First-principles data

compound, case, functional, remark, result
"methylated amorphous SiO2 (a model of SiOCH), with 2.8 Si-CH3 and 1.4 OH per nm²", "reaction O-H* + Ta(NtBu)(NMe2)3 → O-Ta(NHtBu)(NMe2)3* (Ta(NtBu)(NMe2)3 = (tert-butylimido)tris(dimethylamido)tantalum), 1.45 nm² cell", optB88-vdW//r2SCAN+rVV10, r2SCAN+rVV10 missed its lab check on barriers; one patch of a glass that a learned potential made; the slab may have a lower form, transition-state energy relative to the adsorbed state 0.19 eV; apparent barrier (transition state vs. separated reactants) -1.09 eV
H-covered Si(001)-2×1 with rebonded SB steps, "reaction Si2H6(g) + H* → SiH3* + SiH4(g) (exchange with a surface group; the molecule's Si atom gives one of its own H atoms to the leaving group, and takes the surface's) at a surface Si atom that is rebonded to a step, 4.73 nm² cell", rev-vdW-DF2//r2SCAN+rVV10, not checked against measurements, "forward reaction barrier from the adsorbed state 1.75 eV; apparent activation energy (TS relative to the separated reactants) 1.35 eV; reverse reaction barrier relative to the adsorbed product state 1.88 eV; E_a,overall incl. desorption (largest energy increase from any state to a later one) 1.75 eV"
hydroxylated monoclinic HfO2(-111) with 2.3 terminal and 2.3 bridging OH/nm², "reaction O-H* + Si(OEt)4 → O-Si(OEt)3* + EtOH (first ligand exchange), 1.31 nm² simulation cell", rev-vdW-DF2//r2SCAN+rVV10, r2SCAN+rVV10 missed its lab check on barriers, "forward reaction barrier from the adsorbed state 0.56 eV; apparent activation energy (TS relative to the separated reactants) -1.49 eV; reverse reaction barrier relative to the adsorbed product state 0.62 eV; E_a,overall incl. desorption (largest energy increase from any state to a later one) 0.77 eV"
Si0.5Ge0.5(100)-(2×1):H (one H per dimer atom), "etch step (*Ge)(*Si)SiF2 + HF(g) → (*Ge)SiF3 + *SiH (HF breaking the Si-Si back bond; once the site has reacted with 1 HF), at the Si that starts bonded to F at 1.60, F at 1.61, Si at 2.35 and Ge at 2.39 Å, whose 2.35 Å bond breaks, 1.22 nm² cell", RPBE//r2SCAN+rVV10, r2SCAN+rVV10 missed its lab check on barriers; one random arrangement of the alloy, ΔE‡ relative to the adsorbed reactants 1.53 eV; E(TS) − E(separated reactants) 1.54 eV; ΔE‡_rev 2.35 eV